{"compound": "Y6CoGa2", "space_group": "P-62m, no. 189", "method": "r2SCAN with spin–orbit coupling", "Co orbital moment for magnetization along the c axis [μB]": 0.097, "Co orbital moment for magnetization along the a axis [μB]": 0.067}
{"compound": "rhombohedral LAO", "space_group": "R-3c, no. 167", "system": "Sr atom occupying a La lattice site neighboring a N atom occupying an O lattice site", "method": "HSE", "remark": "N_O–Sr_La(+5) may not be converged", "transition level ε(5+/3+) measured from the VBM [eV]": 0.45, "transition level ε(5+/3+) measured down from the CBM [eV]": 5.02}
{"compound": "PrZn3P3", "space_group": "P6_3/mmc, no. 194", "system": "conduction-band electrons", "method": "HSE", "thermopower at 300 K for a doping level of 1e+18 cm⁻³ [uV/K]": -508, "thermopower at 300 K for a doping level of 1e+19 cm⁻³ [uV/K]": -312, "thermopower at 300 K for a doping level of 1e+20 cm⁻³ [uV/K]": -140, "thermopower at 300 K for a doping level of 1e+21 cm⁻³ [uV/K]": -40}
{"compound": "TiCrCo", "space_group": "Imma", "method": "r2SCAN with spin–orbit coupling", "Cr orbital moment for magnetization along [−0.94 1 0] [μB]": -0.008, "Co orbital moment for magnetization along [−0.94 1 0] [μB]": 0.037}